Simulation summary

gaseous InH2(OEt), name: ethoxodihydridoindium; binary-encounter-Bethe (BEB) theory on Hartree-Fock orbitals with an ωB97M-V threshold (remark: not checked against measurements); Maxwellian-averaged ionization rate coefficient at an electron temperature of 2 eV: 3.3e-16 m³/s; Maxwellian-averaged ionization rate coefficient at an electron temperature of 3 eV: 2.5e-15 m³/s; Maxwellian-averaged ionization rate coefficient at an electron temperature of 5 eV: 1.6e-14 m³/s; Maxwellian-averaged ionization rate coefficient at an electron temperature of 10 eV: 8.1e-14 m³/s